When the IrO(hfac) species adsorbed on a (100)-oriented iridium surface (hfac: hexafluoroacetylacetonate) is calculated with rev-vdW-DF2, the shortest bond from adsorbate Ir to surface Ir is 2.54 Å, the closest O(ads)–Ir(surf) contact is 1.96 Å, the closest C(ads)–Ir(surf) contact is 2.13 Å, the maximum Ir-O bond length within the adsorbate is 2.12 Å, the maximum O-C bond length within the adsorbate is 1.40 Å and the longest C–C bond in the adsorbed species is 1.54 Å.